Simulation summary

According to HISS, near-interfacial V_O in an amorphous HfO2/In2O3 bilayer, both layers amorphous (a-In2O3 side, 4.2 Å from interface 2, site with 4 In nearest neighbors) (remark: one site in one model; shallow levels aren't counted; the defect moves or rebonds away from this site; a lower structure may be missing) has a stable charge across the gap of amorphous In2O3 of 2 e.